DFT results

the study of adsorption in HSE06 (starting from r²SCAN's structures) gives the (311) surface plane of orthorhombic MoAlGe (space group F222) (remark: on one of two sides that nearly tie) a CO adsorption energy (HSE06) of -2.18 eV.

the study of adsorption in HSE06 (starting from r²SCAN's structures) predicts that the (010) surface plane of orthorhombic KSi3As3 (space group Pbam) has a CO adsorption energy (HSE06) of -0.16 eV.

the study of adsorption in HSE06 (starting from r²SCAN's structures) gives the (010) surface plane of monoclinic InGaTe3 (space group Cc) a CO adsorption energy (HSE06) of -0.21 eV.

the study of adsorption in HSE06 (starting from r²SCAN's structures) gives the (131) surface of LuZr5Ge4 (space group Amm2) a CO adsorption energy (HSE06) of -2.739 eV.

the study of adsorption in HSE06 (starting from r²SCAN's structures) gives the (001) surface plane of orthorhombic WMo (space group Cmmm) (remark: on one of two sides that nearly tie) a CO adsorption energy (HSE06) of -2.063 eV.

the study of adsorption in HSE06 (starting from r²SCAN's structures) predicts that the (31-2) surface of Y5NiS4 (space group C2/m) has a CO adsorption energy (HSE06) of -2.172 eV.

the study of adsorption in HSE06 (starting from r²SCAN's structures) gives the (10-10) surface plane of delta-MoN (space group P6_3mc) (remark: on one of two sides that nearly tie) a CO adsorption energy (HSE06) of -1.336 eV.

the study of adsorption in HSE06 (starting from r²SCAN+rVV10's structures) gives the (11-20) surface plane of trigonal Mg4CdS5 (space group P3m1) a CO adsorption energy (HSE06) of -0.41 eV.